| Crystal | Functional | Remark | Shortest distance to an Au atom at the bottom of the step [Å] | Bader partial charge at the base of the step [e] | Absolute value of the Hirshfeld magnetic moment at the step's foot [μ_B] |
|---|---|---|---|---|---|
| single zirconium adatom at a close-packed step of Au(100) | r2SCAN+rVV10 | the adatom is metastable, as it's lower once it enters or rearranges the surface | 2.66 | 1.76 | 0.00 |